Calculations on Li2TaSbO6 in C2/m with PBE+U (remark: without LO-TO splitting) yield a highest zone-center phonon of 756 cm⁻¹.
With PET-MAD-S 1.6 (machine-learned potential), we obtain for InAlSb2 in No. 156 (+1.5% strain along [11-20], no Poisson relaxation) (remark: without LO-TO splitting) a highest zone-center phonon of 306 cm⁻¹.
With GGA-PBEsol, we obtain for PbHfO3 in No. 99 (remark: without LO-TO splitting) a highest zone-center phonon of 568 cm⁻¹.
With PET-OMat-S (machine-learned potential), we obtain for RuNi3Si8 in C2/m (remark: without LO-TO splitting) a highest zone-center phonon of 387 cm⁻¹.
Calculations on CdZnSeTe in No. 25 (-2.4% (100) biaxial strain) with r²SCAN (remark: without LO-TO splitting) yield a highest zone-center phonon of 193 cm⁻¹.
Calculations on NiIn3 in No. 221 with PET-OMat-S (machine-learned potential) (remark: without LO-TO splitting) yield a highest zone-center phonon of 152 cm⁻¹.
Calculations on CdZnSSe in No. 156 with r²SCAN (remark: without LO-TO splitting) yield a highest zone-center phonon of 299 cm⁻¹.
Calculations on SnGe4S5 in No. 8 with MACE-MPA-0 (machine-learned potential) (remark: without LO-TO splitting) yield a highest zone-center phonon of 255 cm⁻¹.
Calculations on BaSrNb2O6 in P4/mmm with DFT-LDA (remark: without LO-TO splitting) yield a highest zone-center phonon of 691 cm⁻¹.
With AM05, we obtain for a two-dimensional crystal of B2PN (+1.5% in-plane biaxial strain) (remark: without LO-TO splitting) a highest zone-center phonon of 1203 cm⁻¹.
Calculations on a sheet of BN with LAK (remark: without LO-TO splitting) yield a highest zone-center phonon of 1372 cm⁻¹.
With MACE-MPA-0 (machine-learned potential), we obtain for SbBO3 in P21/m (remark: without LO-TO splitting) a highest zone-center phonon of 1147 cm⁻¹.